Computed values

bare (10-10) face of ruthenium, reaction MoO2Cl2 → MoOCl2* + O* at a full inhibitor layer of aniline (bound by aniline → C6H6N* + ½ H2; 3.3 per nm²), 0.92 nm² supercell
functional: rev-vdW-DF2//r²SCAN+rVV10
remark: not checked against measurements; an unconfirmed saddle; its electronic state is in doubt; r2SCAN+rVV10's magnetism here may be an artefact; the inhibitors move aside, over an unknown barrier
ΔE‡ relative to the separated reactants: -1.29 eV
increase in TS energy caused by the inhibitor, relative to the uninhibited surface, each at its best site: 2.46 eV